TiCo7 (space group Fm-3m), neutral Co vacancy (next to 12 Co), 32-atom cell, Ti-rich by r²SCAN (remark: doubtful) -> ΔE_f 1.98 eV
CaScPt2Al (space group I-4m2, no. 119), neutral Al monovacancy, 45-atom supercell, referenced to the pure elements by HSE (remark: doubtful: it includes the strain energy of another functional's geometry) -> ΔE_f 2.05 eV
U2W (space group I4/mmm, no. 139), neutral U-on-W antisite defect, W-rich environment, 27 atoms per supercell by SOGGA (remark: doubtful: it includes the strain energy of another functional's geometry) -> ΔE_f -0.45 eV
MgZn5S5Se (space group P3m1, no. 156), neutral Zn-on-Mg antisite defect, 48-atom supercell, referenced to the pure elements by optPBE-vdW -> ΔE_f 1.37 eV
Sc2S3 (space group R-3), neutral Sc vacancy (site 1 of 3), 30-atom cell, S-rich by GGA-PBEsol -> ΔE_f 3.29 eV
Hg2AsCl2 (space group C2/m, no. 12), neutral Cl monovacancy (site 2 of 3), 40-atom supercell, referenced to the pure elements by r2SCAN+D3(BJ)-ATM (remark: doubtful: a label or description may not fit the structure that was computed) -> ΔE_f 2.10 eV
ScCuSnS3 (space group P2_1/m, no. 11), neutral He at an interstitial site, 36-atom supercell, referenced to the pure elements by r²SCAN -> ΔE_f 0.81 eV
Sc6NiGa2 (space group P-62m), neutral Ga-on-Sc antisite (13-fold site), 27-atom cell, from the pure elements by r2SCAN+rVV10 -> ΔE_f 0.45 eV
Ti3Cr2C2N3 (space group R-3m, no. 166), neutral Cr monovacancy, 40-atom supercell, referenced to the pure elements by r²SCAN -> ΔE_f 3.50 eV
MgFeRhPt (space group F-43m, no. 216), neutral Mg-on-Fe antisite defect, 32-atom supercell, referenced to the pure elements by MACE-MPA-0 (machine-learned potential) -> ΔE_f -1.36 eV
Ti2Al5 (space group P-1, no. 2), neutral N at an interstitial site, Al-rich environment, 28 atoms per supercell by rev-vdW-DF2 (remark: doubtful: it includes the strain energy of another functional's geometry) -> ΔE_f -1.87 eV
Ca3CoMnO6 (space group R-3c), neutral Co vacancy, 44-atom cell, from the pure elements by HSE (remark: doubtful: it includes the strain energy of another functional's geometry) -> ΔE_f 3.99 eV